Calculations on a 2D form of trigonal Zr3S5Te (P31m, No. 157) (3 layers) with rVV10 (remark: doubtful) yield an IP of 5.96 eV.
Calculations on the (11-20) surface of Mg4Ir2GeSi (P-6m2) (8.4 Å film) with r2SCAN+SOC yield a density of states within about 0.2 eV of the Fermi energy of 0.355 states/eV per atom.